When Ca2Bi2SiO4(PO4)2 (space group P1) is calculated with r²SCAN+rVV10, the average potential for lithium uptake down to 1.5 V is 2.52 V, the Li storage capacity down to 1.5 V is 206 mAh/g, the volume expansion on discharge to 1.5 V vs. Li metal is 19 % and the proportion of total capacity available from complete Bi reduction is 100 %.
We ran r2SCAN meta-GGA on triclinic PbScF7 (space group #2) and found that its average potential for lithium uptake down to 1.5 V is 3.78 V, its Li storage capacity down to 1.5 V is 278 mAh/g and its volume expansion on discharge to 1.5 V vs. Li metal is 13 %.
When orthorhombic Fe2P3O10Cl (space group #31) is calculated with r2SCAN meta-GGA, the average potential for lithium uptake down to 1.5 V is 2.73 V, the Li storage capacity down to 1.5 V is 569 mAh/g, the volume expansion on discharge to 1.5 V vs. Li metal is 11 % and the proportion of total capacity available from complete Fe reduction is 71 %.
When cubic Co4B6O13 (space group #217) is calculated with r²SCAN+U, the average potential for lithium uptake down to 1.5 V is 2.33 V, the Li storage capacity down to 1.5 V is 422 mAh/g, the volume expansion on discharge to 1.5 V vs. Li metal is 18 % and the proportion of total capacity available from complete Co reduction is 100 %.
When triclinic SnPO3Cl3 (space group #2) is calculated with r2SCAN meta-GGA, the average potential for lithium uptake down to 1.5 V is 2.74 V, the Li storage capacity down to 1.5 V is 463 mAh/g, the volume expansion on discharge to 1.5 V vs. Li metal is -4 % and the proportion of total capacity available from complete Sn reduction is 76 %.